Formula; Space group; System; Method; Remark; Result
trigonal Sn3Ag5Pd4; P3m1; -; PBE; -; density of states within about 0.4 eV of the Fermi energy 0.350 states/eV per atom
hexagonal MoTi2NbS8; P-6m2; +1.6% strain along the [11-20] axis, no transverse cell relaxation; optB88-vdW; -; density of states within about 0.4 eV of the Fermi energy 0.390 states/eV per atom
Zr4Ti2NbN7; R-3m; -; PBEsol; -; density of states within about 0.4 eV of the Fermi energy 0.388 states/eV per atom
orthorhombic In7Au4Sb; Amm2; +3% strain along the [010] axis, no transverse cell relaxation; PBEsol; doubtful; density of states within about 0.4 eV of the Fermi energy 0.337 states/eV per atom
hexagonal MoNi6Si6; P6/mmm; -; PBEsol; -; density of states within about 0.4 eV of the Fermi energy 0.417 states/eV per atom
monoclinic Ni3CoSi8; C2/m; under uniaxial strain of +0.5% in the [010] direction; PBEsol; -; "density of states within about 0.4 eV of the Fermi energy 0.193 states/eV per atom; ΔE vs. the undeformed cell 0.142 meV/atom; uniaxial stress (tension positive) 0.874 GPa"
trigonal Mo2WN3; P-3m1; under biaxial strain of -1.6% in the (0001) plane; LAK; -; density of states within about 0.4 eV of the Fermi energy 0.441 states/eV per atom
Zr4Co7Ge6; Im-3m; +0.5% uniaxial strain along [001]; PBE; -; "density of states within about 0.4 eV of the Fermi energy 0.536 states/eV per atom; ΔE vs. the undeformed cell 0.250 meV/atom; uniaxial stress (tension positive) 1.088 GPa"